First-principles data

| Crystal | Symmetry | Theory | μ_0M_s [T] | Spin polarisation P(E<sub>F</sub>) [%] |
|---|---|---|---|---|
| Ti<sub>5</sub>B<sub>2</sub>As | I4/mcm, #140 | DFT-r2SCAN | 0.29 | -51 |
| PuSe2 | P4/nmm | DFT-r2SCAN | 0.81 | 78 |